DFT results

Within r²SCAN+rVV10, C<sub>15</sub>H<sub>14</sub>N<sub>2</sub>O<sub>2</sub>S (P-1) is found to have an E<sub>form</sub> of -0.13 eV/atom.
MoPd<sub>2</sub>O<sub>6</sub> (P4<sub>2</sub>/mnm) was studied in r2SCAN, where its E<sub>form</sub> equals -1.11 eV/atom.
Within r2SCAN, PdCoSr<sub>2</sub>N (P4/mmm) is found to have an E<sub>form</sub> of -0.56 eV/atom.
Within r²SCAN+U, Mo<sub>2</sub>Co<sub>2</sub>NaO<sub>10</sub>H<sub>3</sub> (C2/m) is found to have an E<sub>form</sub> of -1.67 eV/atom.
ZnCuNi (C2/c) was studied in r2SCAN, where its E<sub>form</sub> equals -0.12 eV/atom.
C<sub>16</sub>H<sub>16</sub>ClNO<sub>2</sub>S (P-1) was studied in r²SCAN+rVV10, where its E<sub>form</sub> equals -0.13 eV/atom.
Within r²SCAN+rVV10, Pu<sub>2</sub>NaCl<sub>8</sub> (C2/m) is found to have an E<sub>form</sub> of -2.25 eV/atom.
PdTi<sub>3</sub>O (Pm-3m) was studied in r2SCAN, where its E<sub>form</sub> equals -1.39 eV/atom.
Ca<sub>2</sub>BaSbP (P4mm) was studied in r²SCAN+rVV10, where its E<sub>form</sub> equals -1.23 eV/atom.
Within r2SCAN, Ca<sub>3</sub>NTe (Pm-3m) is found to have an E<sub>form</sub> of -1.20 eV/atom.
VCoNi6 (Amm2) was studied in r2SCAN, where its E<sub>form</sub> equals -0.07 eV/atom.
Within r2SCAN, IrNi (I4<sub>1</sub>/amd) is found to have an E<sub>form</sub> of -0.02 eV/atom.
ZnPdSc<sub>2</sub> (Fm-3m) was studied in r2SCAN, where its E<sub>form</sub> equals -0.65 eV/atom.
Ac<sub>2</sub>PmNa<sub>3</sub>Te<sub>6</sub> (C2/m) was studied in r²SCAN+rVV10, where its E<sub>form</sub> equals -1.62 eV/atom.
RbPmSe2 (R-3m) was studied in r²SCAN+rVV10, where its E<sub>form</sub> equals -2.03 eV/atom.
Within r2SCAN, CrIr2Zn2 (I4/mmm) is found to have an E<sub>form</sub> of -0.24 eV/atom.
TbPmK<sub>2</sub>O<sub>4</sub> (P2/m) was studied in r2SCAN, where its E<sub>form</sub> equals -2.94 eV/atom.
Within r²SCAN+rVV10, C<sub>26</sub>H<sub>18</sub>Br<sub>2</sub>Cl<sub>2</sub>CuN<sub>4</sub>O<sub>6</sub>S<sub>2</sub> (P-1) is found to have an E<sub>form</sub> of -0.13 eV/atom.
Within r2SCAN, Al<sub>9</sub>Rh<sub>3</sub>Zr<sub>2</sub> (C2/c) is found to have an E<sub>form</sub> of -0.87 eV/atom.
GaInRh<sub>4</sub>Sc<sub>2</sub> (P4/mmm) was studied in r2SCAN, where its E<sub>form</sub> equals -0.97 eV/atom.
CuNa<sub>2</sub>Rb<sub>3</sub>P<sub>2</sub> (P6<sub>3</sub>/mmc) was studied in r²SCAN+rVV10, where its E<sub>form</sub> equals -0.39 eV/atom.
Within r²SCAN+rVV10, MnKP<sub>2</sub>Se<sub>7</sub> (P1) is found to have an E<sub>form</sub> of -0.48 eV/atom.
PaBe<sub>2</sub>Rb<sub>3</sub>O<sub>6</sub> (P-3m1) was studied in r2SCAN, where its E<sub>form</sub> equals -2.71 eV/atom.
MgPbCs<sub>2</sub>I<sub>6</sub> (Fm-3m) was studied in r²SCAN+rVV10, where its E<sub>form</sub> equals -1.29 eV/atom.